DFT results

Calculations on Au6PdMg (space group Fm-3m) with r²SCAN yield a calculated band gap of 0.00 eV.
Calculations on Na2Cd3(PO4)2F2 (space group P21/c) (no spin) with r²SCAN+rVV10 yield a volume of 13.4 Å³ per atom.